DFT results

formula & symmetry & system & functional & remark & result \\
\hline
SrMgSbF & P4/nmm & at 300 K & r2SCAN meta-GGA & - & a-axis κ$_{ph}$ within one 100 nm crystallite 2.9 W m⁻¹ K⁻¹; κ$_{L}$ ∥ b (within one 100 nm grain) 2.9 W m⁻¹ K⁻¹; phonon thermal conductivity in the c direction inside one 100 nm grain 1.4 W m⁻¹ K⁻¹ \\
S$_{4}$I$_{2}$O$_{15}$ & P1 & - & r2SCAN+rVV10 & - & sulfur phonon band centre 648 cm⁻¹; iodine phonon band centre 136 cm⁻¹; oxygen phonon band centre 498 cm⁻¹ \\
ZnInGeAs3 & Cm & holes & HSE06 with spin–orbit coupling & - & Seebeck coefficient at 900 K and a carrier concentration of 1e+18 cm⁻³ -77 μV K⁻¹; Seebeck coefficient at 900 K and a carrier concentration of 1e+19 cm⁻³ 238 μV K⁻¹; Seebeck coefficient at 900 K and a carrier concentration of 1e+20 cm⁻³ 203 μV K⁻¹; Seebeck coefficient at 900 K and a carrier concentration of 1e+21 cm⁻³ 90 μV K⁻¹ \\
InSi$_{23}$ (indium silicide) & Pm$\bar{3}$n & - & r2SCAN meta-GGA & without LO-TO splitting & highest optical phonon frequency at Γ 470 cm⁻¹ \\
Dy2S3 & Pnma & at 600 K & r2SCAN meta-GGA & - & 50% quantile of the κ$_{L}$-weighted phonon frequency distribution 51 cm⁻¹; 90% quantile of the κ$_{L}$-weighted phonon frequency distribution 130 cm⁻¹ \\
Ca$_{2}$MgSbN & P4/mmm & - & r2SCAN meta-GGA & has imaginary modes & softest phonon mode frequency (negative if unstable) -37 cm⁻¹ \\
Ca$_{2}$V$_{3}$O$_{8}$ (calcium vanadium oxide) & C2/m & - & r2SCAN+U & - & calcium phonon band centre 226 cm⁻¹; vanadium phonon band centre 304 cm⁻¹; oxygen phonon band centre 440 cm⁻¹ \\
FeTa3S6 & P6322 & - & r2SCAN meta-GGA & - & frequency of the highest phonon mode 395 cm⁻¹; centroid of the phonon DOS 246 cm⁻¹; equivalent Debye temperature for the first phonon frequency moment 472 K; largest frequency gap in the phonon band structure 86 cm⁻¹; zero-point energy 45.8 meV/atom; specific isochoric heat capacity c$_{v}$ at T = 298 K 0.276 J/g·K \\
CaIn$_{2}$F$_{8}$ (calcium indium fluoride) & C2/m & - & r2SCAN meta-GGA & - & √⟨u_a²⟩ of F at 298 K 0.126 Å; rms displacement of F along the b axis at 298 K 0.139 Å; rms displacement of F along c at 298 K 0.137 Å \\
ErSCl & Pmmn & evaluated at temperature T = 300 K & r2SCAN+rVV10 & - & v$_{median}$ of heat carriers along the axis of smallest κ 0.99 km s⁻¹; τ$_{median}$ of heat carriers along the axis of smallest κ 34 ps \\
Ag$_{2}$CdSiSe$_{3}$S & Cm & n-type carriers & HSE06 with spin–orbit coupling & - & Seebeck coefficient at 600 K and a carrier concentration of 1e+18 cm⁻³ -356 μV K⁻¹; Seebeck coefficient at 600 K and a carrier concentration of 1e+19 cm⁻³ -172 μV K⁻¹; Seebeck coefficient at 600 K and a carrier concentration of 1e+20 cm⁻³ -54 μV K⁻¹ \\
Y$_{2}$Ti$_{2}$O$_{7}$ (yttrium titanium oxide) & Cmc2$_{1}$ & - & r2SCAN meta-GGA & signs depend on the cell's orientation & second-order nonlinear coefficient d$_{31}$ 7.22 pm/V; second-order nonlinear coefficient d$_{33}$ 7.15 pm/V; second-order nonlinear coefficient d$_{32}$ -1.71 pm/V \\